First-principles data

According to DFT (PBEsol), Pb_Li (9-fold site) in hexagonal lithium antimonide (1 out of 18) has a mean distance from the doped site to its 9 nearest neighbours of 3.112 Å and a change in volume per atom of 2.020 %.
At the DFT (r2SCAN) level, Sc substituting for Ba in BaH2 (space group Pnma) (1 in 8) shows a mean distance from the doped site to its 9 nearest neighbours of 2.372 Å and a change in volume per atom of -7.651 %.